Computed values

## NaGaTe2 [C2/m]
WC results
cell volume per atom: 27.3 Å3/atom

## Au6Ag2Ge [Cmmm], (010) surface, 14.1 Å film
HSE06 results
remark: doubtful: it includes the strain energy of another functional's geometry
surface formation energy: 0.91 J/m²

## MgScRhIn3 [Pmma], Ta at the Sc position, 1 in 4
PBEsol results
substitution energy: 2.73 eV

## IrB, (100) film, about 8 Å thick, with Rh for the outermost Ir
r²SCAN results
DOS within ~0.2 eV of EF: 0.514 states/eV per atom

## HfCu2(10-11) [P6/mmm], 11.2 Å film
MACE-MPA-0 (machine-learned potential) results
surface formation energy: 1.46 J/m²

## CePdCd [P-62m]
PBEsol results
magnetization M: 0.19 μ_B/atom

## Ir7Al [Fm-3m], Sn at the Al position, 1 in 4
mBEEF results
remark: doubtful: it includes the strain energy of another functional's geometry
substitution energy: 2.38 eV

## KMnSb(1 0 0) [P4/nmm], 11.4 Å film
PBEsol results
remark: not the ground state
magnetization M: 1.31 μ_B/atom

## Y4AsTe3(1 0 0) [I4/mmm], 12.0 Å film
r²SCAN results
DOS within ~0.2 eV of EF: 0.510 states/eV per atom

## AlSiP3(0 0 1) [Pnma], 12.1 Å film
PBEsol results
calculated minimum direct band gap: 0.631 eV

## Ca2Hf3O8(1 1 0) [C2/m], 16.4 Å film
N12 results
remark: doubtful: it includes the strain energy of another functional's geometry
surface formation energy: 1.08 J/m²

## Co4InS8 [F-43m], neutral In-on-S antisite (4-fold site), 26-atom cell
PBEsol+DMFT results
highest long-lived on-site d-electron moment in the paramagnetic (PM) phase: 0.201 Bohr magnetons
maximum equal-time d-shell moment: 1.404 Bohr magnetons